Calculated properties

1. adsorbate-free cubic-phase TaN(100) with structural distortion, C atom (bonded to H and 2 C; one of 2 alike) of intact adsorbed CoCp2, surface concentration Γ = 0.65 nm⁻²: r2SCAN on r2SCAN+rVV10 geometries (remark: the thin slab distorts; the surface is metastable, as it has a lower form; partly dissociated, with a bond stretched by over 18%) Bader charge of C (ground state) -0.07 e, Bader charge of C (with the core hole, counting its charge) -1.28 e, adsorbate's gain of Bader electrons with the core hole (which overstates the charge transfer) 0.74
2. CaMgSi₂O₆ with an amorphous structure, one H2O molecule, at one cell's bottleneck, in a ring of 3 Mg, 2 Si and 5 O atoms, centred 1.52 Å from the nearest atom of the undisturbed glass, closest contact H to O 1.54 Å: PBE0-D3(BJ) on r2SCAN+rVV10 geometries (remark: not checked against measurements; a learned potential made the glass; bonds of the glass change; for the intact gas, which may also react with the glass; one of the path's saddles is unconfirmed, so the barrier may be too low; a lower path may be missing) barrier to permeation (highest point of the easiest path through the glass, relative to the free gas) 0.38 eV, barrier to diffusion (highest point of the easiest path through the glass, relative to the lowest site) 1.71 eV
3. reaction 2 MoOCl4(g) + 4 SiH3Cl(g) → MoSi2(s) + MoO2Cl2(g) + 2 SiCl2(g) + 3 Cl2(g) + 6 H2(g): RPBE//rev-vdW-DF2 (remark: this method missed its lab check, putting depositions too far uphill) electronic reaction energy 7.22 eV, reaction free energy with each gas at 1 bar (200 °C) 3.46 eV, reaction free energy with each gas at 1 bar (300 °C) 2.75 eV, reaction free energy with each gas at 1 bar (400 °C) 2.05 eV
4. polar orthorhombic HfO₂ [No. 29], Si_Hf-N_O complex, charge 0, spin 1/2, on the O site with 3 Hf at a mean 2.10 Å, about C1 symmetry, nucleus: O with 3 Hf at 2.01 to 2.16 Å, 2.88 Å from the atom with the most spin: HSE06 (remark: this charge is never the stable one; the electron may be partly the host's own) isotropic ¹⁷O hyperfine coupling a -5.94 MHz, axial ¹⁷O hyperfine coupling b (A∥ = a + 2b) -2.83 MHz, quadrupole coupling eQVzz/h of ¹⁷O 1.96 MHz, field-gradient asymmetry η 0.83, net spin on the atom (in its Voronoi cell) 0.015 electrons, net s spin on the atom (in its PAW sphere) 0.001 electrons
5. an N vacancy with added 2 F near the interface of Si3N4 on the polar faces of GaN, 1.2 Å into the amorphous Si3N4 from interface 1, the Ga face, (0001), of GaN against Si3N4: HSE06 (remark: one site in one model; not checked against measurements) passivation reaction energy (negative if exothermic) exchanging atoms with F2 molecules (Fermi level at mid-gap of GaN) -8.49 eV, passivation reaction energy (negative if exothermic) from 2 HF, releasing H2 (Fermi level at mid-gap of GaN) -2.68 eV
6. polar orthorhombic (Pca21) ZrO2, (101) film at -3% biaxial strain, lowest unconstrained path found for polarization reversal in 32 formula units: HSE06 on r2SCAN+rVV10 geometries (remark: not checked against measurements) switching barrier 10.9 meV per formula unit
7. monoclinic Ga₂O₃, Li_Ga, charge 0, spin 1, on the Ga site with 4 O at a mean 1.84 Å, about C1 symmetry, nucleus: Ga with 6 O at 1.92 to 2.08 Å, 4.41 Å from the atom with the most spin: r2SCAN on HSE06 geometries (remark: the isotropic part lacks core polarization; in a test radical the isotropic part was over 25% off the all-electron value) isotropic ⁶⁹Ga hyperfine coupling a -28.7 MHz, axial ⁶⁹Ga hyperfine coupling b (A∥ = a + 2b) 0.23 MHz
8. amorphous InZnO_x (In/Zn = 5/1), O atom (bonded to 4 In and 1 Zn; 3.34 Å from the defect) at an O vacancy holding two H (charge +2; as one H on metal and a hydroxyl; the missing O was bonded to 2 In and 1 Zn; nearest metals Zn at 1.8 Å, In at 2.2 Å, In at 2.5 Å, In at 3.4 Å and In at 3.4 Å): LAK on r2SCAN geometries (remark: such values missed their lab check; a learned potential made the glass) quadrupole coupling C_Q of ¹⁷O -1.67 MHz
9. the gas-phase dissociative electron attachment e⁻ + InMe2(dmp) → InMe(dmp) + CH3⁻, dmp: 3-dimethylaminopropyl: CCSD(T)//ωB97X-D3(BJ) (remark: not checked against measurements) thermochemical threshold energy at 0 K 2.78 eV
10. Au monomer on bare MgO(100): rev-vdW-DF2 (remark: the same calculation in r2SCAN+rVV10 missed its lab check on barriers) hopping diffusion barrier in the easiest direction 0.263 eV
11. Cu [No. 225], Ir_Cu-H_i pair, supercell of 108 sites, pair distance 4.00 Å, 1 shared host neighbour, H with 6 neighbouring Cu: r2SCAN change in the relaxation volume on pairing -0.1 Å³, largest displacement of a host atom 0.05 Å, Bader charge of Ir -0.69 e, shortest Ir-Cu distance 2.55 Å, displacement of Ir off the lattice site 0.01 Å, Bader charge of H -0.28 e
12. an adatom of Pt on free-standing monolayer GaS: HSE06 (remark: a charge is only barely stable; such values missed their lab check) transition level above valence band (+1/0) 0.08 eV, transition level below conduction band (+1/0) 3.16 eV, transition level relative to the vacuum level (+1/0) -6.70 eV
13. an O vacancy in amorphous In2O3, 180-atom sample no. 2: HISS (remark: a learned potential made the glass; not checked against measurements) transition level below conduction band (+2/0, between each charge's most stable site) -0.54 eV
14. bare wurtzite ZnO(10-10), etch step *OH + *OH → *O + H2O(g) (H2O forming from OH and a neighbouring OH; once the site has reacted with 2 HBr), 1.34 nm² cell: HSE06-D3(BJ)//r2SCAN+rVV10 (remark: not checked against measurements; a higher saddle may lie on the way; includes a rearrangement after desorption; the initial surface may have a lower form) overall barrier (largest rise from any state to a later one, desorption included) 2.13 eV
15. bare Co(0001), surface Co atom (bonded to 9 Co, and to C of the adsorbate; level with the adsorbate-free surface's top heavy atom; one of 8 alike) beside the adsorbed product of the step AlMe* → Al* + Me* (earlier: AlMe3 monomer dissociates at its bond to Me, then the fragment gives Me to the face), coverage 1.19 per nm²: PBEsol ΔSCF on r2SCAN+rVV10 geometries (remark: its lab check passed, but had no case like this; the product may have lower forms; about the mean of a spin-split line) core-level Co 2p3/2 binding-energy shift (relative to the substrate's own line) -0.15 eV
16. O vacancy with added H near the amorphous La₂O₃/amorphous SiO₂ interface, within non-crystalline SiO₂, 1.6 Å from interface no. 1: HISS (remark: one site in one model; the defect moves or rebonds away from this site; the passivant doesn't stay bonded at the defect; an unsure charge correction; its depth differs with its charge; not checked against measurements) binding energy (positive if bound) relative to a free H atom (Fermi level at the VBM of amorphous La2O3) 6.52 eV, binding energy (positive if bound) relative to a free H atom (Fermi level at mid-gap of amorphous La2O3) 3.85 eV
17. amorphous MgAl2O4, one Ar atom, at one cell's lowest site, centred 2.42 Å from the nearest atom of the undisturbed glass, closest contact Ar to O 2.67 Å, at rest: r2SCAN+rVV10 (remark: a learned potential made the glass; bonds of the glass change) harmonic wavenumber of the guest with the glass held still (highest mode) 250 cm-1, harmonic wavenumber of the guest with the glass held still (2nd highest mode) 200 cm-1, harmonic wavenumber of the guest with the glass held still (3rd highest mode) 110 cm-1
18. (V_O + Cl) complex near the interface of a HfO₂/SiO₂ stack on a Si(001) substrate, interface 1 (upper Si(001) against SiO₂) + 0.1 Å into a-SiO₂: HSE06 (remark: one site in one model; the passivant doesn't stay bonded at the defect; its depth differs with its charge) net spin moment (charge state -1) 0.00 μB, length of the Cl atom's shortest bond, to Hf (charge state -1) 2.374 Å, intrinsic atomic orbital (IAO) charge of the Cl atom (charge state -1) -0.38 e
19. C [Fd-3m], O on C's site next to a vacancy of C, net spin 3 μB at charge -1 and 2 μB at charge -2: r2SCAN (remark: the spin is unsure) mass-weighted displacement ΔQ between the charge states (-1/-2) 0.64 amu^½ Å, largest displacement of an atom between the charge states (-1/-2) 0.14 Å
20. amorphous In-Zn oxide (In:Zn = 1:5), Zn atom (bonded to 4 O at 1.93 to 2.05 Å), defect-free, quenched sample 3: r2SCAN (remark: such values missed their lab check; a learned potential made the glass) quadrupole coupling C_Q of ⁶⁷Zn -26.4 MHz, field-gradient asymmetry η 0.43
21. rutile GeO₂ [No. 136], Cd_Ge, energetically preferred configuration in each charge state: HSE06 (remark: the supercell may bias an open shell's anisotropy; not checked against measurements) slope of the formation energy with tensile biaxial strain in the (001) plane (charge -1, Fermi level at the valence band top) -269 meV/%, slope of the formation energy with tensile strain under uniaxial stress along [100] (charge -1, Fermi level at the valence band top) -74 meV/%
22. layered hexagonal phase of AlN containing calcium at 12.5% and tin at 12.5% of the cation sites, constrained to stay flat, zero stress, one Al₃₆Ca₆Sn₆N₄₈ special quasirandom structure (SQS): r2SCAN+rVV10 (remark: the same calculation in HSE06 missed its lab check) calculated band gap (counting any defect levels) 1.62 eV
23. single-silanol-terminated (101) surface of α-cristobalite SiO₂ with a hydroxyl density of 4.9 nm⁻², etch step (*O)3SiF + HF(g) + H2O(g) → (*O)2SiF2 + *OH + H2O(g) (HF breaking the Si-O back bond, with H2O as the proton's relay; biaxially strained by -2%), cell area 1.57 nm²: r2SCAN+rVV10 (remark: not checked against measurements; a better way to the gas may need less) desorption energy of the gaseous product 0.72 eV
24. Ni [Fm-3m], in shear on (111) along [-1-12], other stresses relaxed: PBEsol (remark: past the first instability in PBEsol) stiffness of the softest long-wavelength acoustic wave (at 17.5% shear strain) -5.7 GPa, stiffness of the softest long-wavelength acoustic wave (at 21% shear strain) -20.0 GPa
25. diamond cubic Si, Te_Si-Sb_Si complex, N↑ − N↓ equivalent to 0 μB at q = +1 and 1 μB at q = 0: r2SCAN (remark: it has rearranged away from the named sites; depends on the cell's size; such values missed their lab check) relaxation energy (charge +1, from the geometry of charge 0) 0.03 eV, Huang Rhys factor (charge +1, from the geometry of charge 0) 1.4, effective phonon energy (charge +1, along the +1/0 configuration coordinate) 20 meV, relaxation energy (charge 0, from the geometry of charge +1) 0.03 eV, Huang Rhys factor (charge 0, from the geometry of charge +1) 1.3, effective phonon energy (charge 0, along the +1/0 configuration coordinate) 19 meV
26. zinc-blende GaAs [F-43m], Cu on Ga's site next to a vacancy of As, charge +1, atom: Cu with 3 As at 2.30 Å, part of the defect: r2SCAN Bader charge of Cu (ground state) 0.16 e
27. short-circuited asymmetric capacitor of tetragonal BaTiO₃ (001) (P4mm) on SrRuO₃(001) with SrO termination, topped by Au(001), 17 cation planes thick, ending in TiO2, cubic perovskite SrRuO3 and fcc Au strained to fit the film, abrupt single-domain model, polarized away from the top interface, at the interface that the polarization points away from: r2SCAN+rVV10 (remark: not checked against measurements) areal density of contacts from the film's O to the electrode's Au 12.7 per nm², shortest length of contacts from the film's O to the electrode's Au 2.40 Å, mean length of contacts from the film's O to the electrode's Au 2.40 Å, areal density of contacts from the film's Ti to the electrode's Au 25.4 per nm², shortest length of contacts from the film's Ti to the electrode's Au 3.21 Å, mean length of contacts from the film's Ti to the electrode's Au 3.21 Å
28. CdF2(111), reaction Cd* + 2 F* + NH3(g) → Cd vacancy + CdF2(NH3)(g) at a top Cd atom (originally bonded to 7 F), 1.50 nm² cell: RPBE//r2SCAN+rVV10 (remark: not checked against measurements) overall reaction energy per atom removed 1.87 eV
29. aqueous reaction in which H₂O₂ combined with NH₃ oxidizes the silicon–silicon bond of Si(SiH₃)₂F-SiH₃ (a molecular model of silicon), 3 additional explicit water molecules, 1 M preassociated etchant, stepwise oxidation: PBE0-D3(BJ)/SMD//B3LYP-D4 (remark: this method missed its lab check) Gibbs energy of the reactant complex relative to the separated reactants (25 °C) 29.6 kJ/mol, Gibbs energy of the intermediate relative to the separated reactants (adduct, 25 °C) 10.3 kJ/mol, Gibbs energy of the second transition state relative to the separated reactants (Si-O forms, Si-Si breaks, O-O breaks and H transfer, 25 °C) 25.5 kJ/mol, Gibbs energy of the product complex relative to the separated reactants (25 °C) -468.7 kJ/mol
30. amorphous GaZnO_x (Ga/Zn = 5/1), Ga atom (bonded to 5 O; to 4 O without the defect; 3.33 Å from the defect) at interstitial H (charge -1; as a hydroxyl; nearest metals Zn at 2.5 Å, Ga at 2.5 Å, Ga at 2.5 Å, Ga at 2.6 Å and Ga at 2.8 Å): HSE06 on r2SCAN geometries (remark: such values missed their lab check; a learned potential made the glass; metals trap two of the electrons; includes a lasting rearrangement of the glass) quadrupole coupling C_Q of ⁷¹Ga 8.9 MHz
31. SiH₂N(CH₃)₂ adsorbed on silicon-terminated C54-TiSi₂(111) after deposition of 8.8 at./nm² of silicon, supercell area of 1.36 nm²: r2SCAN+rVV10//rev-vdW-DF2 (remark: the same calculation in rev-vdW-DF2 missed its lab check on clean surfaces) formation energy (against CH4(g), NH3(g), SiH4(g) and H2(g)) 0.88 eV, change in adsorption energy from the clean surface (positive if weaker) 0.29 eV
32. gaseous SnH3Ph, name: trihydrido(phenyl)tin: binary-encounter-Bethe (BEB) theory on G0W0 levels//ωB97X-D3(BJ) (remark: not checked against measurements) total electron-impact ionization cross section at 70 eV 19.3 Å², total electron-impact ionization cross section at 100 eV 18.4 Å², total electron-impact ionization cross section at 200 eV 14.1 Å², total electron-impact ionization cross section at 500 eV 8.07 Å², total electron-impact ionization cross section at 1000 eV 4.84 Å²